Sc4As3S in Cmmm by DFT-HSE06 => density of states within about 0.4 eV of the Fermi level 0.208 states/eV per atom
neptunium diarsenide in P4/nmm by DFT-HSE06 => theoretical band gap 0.0 eV
Ti5Te4 in I4/m, Zr substituting for Ti (ZrTi) (7-fold site), 1 in 15 by DFT-HSE06 (remark: doubtful: it includes the strain energy of another functional's geometry) => substitution energy -0.2 eV
Ru4Rh3Ni(11-20) in P-6m2, 4.0 Å film by r2SCAN+rVV10 => net magnetic moment 0.7 μB per atom
Pb3CdSeTe3(010) in Cm, 11.0 Å film by DFT (LDA) => theoretical smallest direct gap 0.635 eV
HfTi2Ga2 in P4/mbm by SG4 (remark: doubtful: it includes the strain energy of another functional's geometry) => formation energy -0.5 eV per atom
Cd4GeSe6 in Cc, Ga substituting for Cd (GaCd) (site 2 of 4), 1 in 16 by DFT-HSE06 (remark: doubtful: it includes the strain energy of another functional's geometry) => substitution energy 1.2 eV
MoIr5(010) in C2/m, 3.8 Å film by DFT-HSE06 => work function 5.4 eV
Cu2O in Pn-3m, Re substituting for Cu, 1 in 16 by DFT-r2SCAN => theoretical widest gap near the Fermi level 0.291 eV, theoretical gap between filled and empty levels 0.291 eV [measured: undoped Cu2O (Pn-3m): band gap 2.17 eV]
AgAlSSe in I212121, Mg substituting for Al (MgAl), 1 in 8 by DFT-PBEsol => substitution energy 0.6 eV
Tl2Pt2O7 in Fd-3m, Ga substituting for Tl (GaTl), 1 in 8 by DFT-HSE06 (remark: doubtful: it includes the strain energy of another functional's geometry) => substitution energy -2.2 eV
HfSSe in C2/c, 2D sheet, 1 layer by rev-vdW-DF2 => ionization potential 6.0 eV
W5Ag3 in Immm, (100) surface, 8.3 Å film by rev-vdW-DF2 (remark: doubtful: it includes the strain energy of another functional's geometry) => surface energy 2.7 J/m²
YScInN3(001) in P4/nmm, 13.9 Å film by DFT-r2SCAN => electron affinity 2.5 eV
SrAu2Ge2 in P4/nmm, (110) surface, 6.7 Å film by DFT-PBEsol => surface energy 0.9 J/m²
HgCr2Se4 in I41/amd, Au substituting for Hg, 1 in 4 by DFT-HSE06 => substitution energy 1.0 eV
RbNaHgF6 in P312, (11-20) surface, 8.8 Å film by HSEsol (remark: doubtful: the cells may differ in a second way, such as a distortion that only some of them made, so their differences needn't come from the stated change) => theoretical band gap 0.3 eV
In3Ga4As7 in R3, neutral As-on-In antisite (AsIn), 28-atom cell, from the pure elements by DFT-r2SCAN => formation energy 2.1 eV
BaYCu2Ge2 in P-3m1 by mBEEF => density of states within about 0.4 eV of the Fermi level 0.414 states/eV per atom
La2GeS5 in Pbam, neutral interstitial S (S_i), 32-atom cell, from the pure elements by MACE-MPA-0 (machine-learned potential) => formation energy 1.0 eV
GeBrAt in P3m1 by DFT-HSE06 => theoretical widest gap near the Fermi level 2.388 eV, theoretical gap between filled and empty levels 2.388 eV
U2Ir2Sn in P4/mbm, In substituting for Sn, 16.7% In by DFT (LDA) => density of states within about 0.4 eV of the Fermi level 2.278 states/eV per atom, spin polarisation near the Fermi level 36.34 %, net spin moment of the cell 9.261 μB, largest spin moment on one atom 0.762 μB
Ag4Al in I4/m by EAM (force field) => volume 17 Å³ per atom
alpha-germanium monotelluride, Co substituting for Ge (CoGe), 1 in 16 by BEEF-vdW (remark: doubtful: it includes the strain energy of another functional's geometry) => substitution energy 1.4 eV